Computed values

According to r²SCAN+D3(BJ), a sheet of Zr<sub>2</sub>TaSe<sub>6</sub> (R-3) (2 monolayers) (remark: doubtful: the average over energy may be far from the value at the Fermi level itself, and can even change the other way) has a density of states within about 0.2 eV of the Fermi level of 0.419 states/eV per atom.
According to HSE06+D3(BJ), a sheet of TiNbSe (P4/nmm) (2 monolayers) has a density of states within about 0.2 eV of the Fermi level of 0.433 states/eV per atom.
At the WC level, LaCo2AsN (Cmcm) shows a density of states within about 0.2 eV of the Fermi level of 0.759 states/eV per atom, a spin polarisation near the Fermi level of -8.43 % and a largest spin moment on one atom of 0.699 μB.
According to DFT-LDA, the (101) facet of PdAg<sub>4</sub>Zn<sub>5</sub> (P4/mmm) (12.1 Å thick layer) has a density of states within about 0.2 eV of the Fermi level of 0.295 states/eV per atom.
According to DFT (r2SCAN), the (100) facet of SrCaNb<sub>2</sub>O<sub>6</sub> (I-42m) (8.4 Å thick layer) has a density of states within about 0.2 eV of the Fermi level of 0.407 states/eV per atom.
At the DFT (r2SCAN) level, a (10-10) film of ScAuSn (film thickness ~8 Å, plane indexed on the ordered lattice, Cu replacing the outermost Au atoms) shows a density of states within about 0.2 eV of the Fermi level of 0.565 states/eV per atom.
At the DFT (PBEsol) level, a (110) film of MnFe<sub>2</sub>Ge (ca. 8 Å thick) shows a density of states within about 0.2 eV of the Fermi level of 0.893 states/eV per atom, a spin polarisation near the Fermi level of -7.74 % and a largest spin moment on one atom of 2.984 μB.
According to DFT (PBEsol), the (10-10) surface of IrNi5 (P-62m) (3.8 Å film) has a density of states within about 0.2 eV of the Fermi level of 1.700 states/eV per atom, a spin polarisation near the Fermi level of -37.65 % and a largest spin moment on one atom of 0.795 μB.
At the hybrid DFT (HSE06) level, the (010) facet of Ca<sub>2</sub>CuGe<sub>2</sub> (C2/m) (4.3 Å thick layer) shows a density of states within about 0.2 eV of the Fermi level of 0.545 states/eV per atom.
According to TM, MgSc<sub>2</sub>Ir (P4/mmm) has a density of states within about 0.2 eV of the Fermi level of 0.602 states/eV per atom.
At the DFT (PBEsol) level, the (010) facet of TiNi<sub>2</sub>CuAl<sub>2</sub> (Amm2) (8.5 Å thick layer) shows a density of states within about 0.2 eV of the Fermi level of 0.676 states/eV per atom.
According to r²SCAN+D3(BJ)-ATM, the (100) facet of orthorhombic lanthanum titanium trioxide (8.4 Å thick layer) has a density of states within about 0.2 eV of the Fermi level of 0.505 states/eV per atom.
At the vdW-DF-C09 level, Hf<sub>2</sub>Sn (I4/mmm) shows a density of states within about 0.2 eV of the Fermi level of 0.509 states/eV per atom and a mean Fermi velocity of 3.329 10⁵ m/s.
At the r²SCAN+SOC level, the (11-20) surface of PtSbSe (P3m1) (7.8 Å film) shows a density of states within about 0.2 eV of the Fermi level of 0.294 states/eV per atom.
At the DFT (PBEsol) level, Nb<sub>2</sub>CSb (R-3m) shows a density of states within about 0.2 eV of the Fermi level of 0.684 states/eV per atom, a mean Fermi velocity of 4.304 10⁵ m/s, a shear modulus (Hill average) of 51.36 GPa, a Young's modulus (Hill average) of 140.6 GPa, an elastic constant C11 of 260.2 GPa and an elastic constant C12 of 127.3 GPa.
According to hybrid DFT (HSE06), the (100) facet of Zr<sub>2</sub>NbSi<sub>2</sub> (P4/mbm) (10.3 Å thick layer) has a density of states within about 0.2 eV of the Fermi level of 0.573 states/eV per atom.
According to WC, a (10-10) film of platinum (thickness ≈ 10 Å, Ag substituted for the outermost Pt) has a density of states within about 0.2 eV of the Fermi level of 0.774 states/eV per atom.
At the DFT-LDA level, the (11-20) facet of Hf<sub>4</sub>InC<sub>2</sub>Sb (P-6m2) (5.0 Å thick layer) shows a density of states within about 0.2 eV of the Fermi level of 0.587 states/eV per atom.
At the DFT (PBEsol) level, the (101) surface of Nb5Mo4Ru (P4/mmm) (12.5 Å film) shows a density of states within about 0.2 eV of the Fermi level of 0.842 states/eV per atom.
According to r²SCAN+SOC, Mg<sub>2</sub>Pt (I4/mcm) (remark: doubtful) has a density of states within about 0.2 eV of the Fermi level of 0.194 states/eV per atom.
At the hybrid DFT (HSE06) level, the (11-20) facet of CoCu<sub>6</sub>Al (R-3m) (4.0 Å thick layer) shows a density of states within about 0.2 eV of the Fermi level of 0.300 states/eV per atom, a spin polarisation near the Fermi level of -9.63 % and a largest spin moment on one atom of 1.934 μB.
At the DFT (r2SCAN) level, the (100) facet of NbSn<sub>2</sub> (I4/mmm) (5.4 Å thick layer) shows a density of states within about 0.2 eV of the Fermi level of 0.641 states/eV per atom.
According to DFT (r2SCAN), a (110) film of Sc<sub>3</sub>BC<sub>3</sub> (film thickness ~12 Å, plane indexed on the ordered lattice, Zr replacing the outermost Sc atoms) has a density of states within about 0.2 eV of the Fermi level of 0.263 states/eV per atom.
According to WC, the (100) facet of Ni<sub>3</sub>Ge (I4/mmm) (9.0 Å thick layer) has a density of states within about 0.2 eV of the Fermi level of 0.959 states/eV per atom.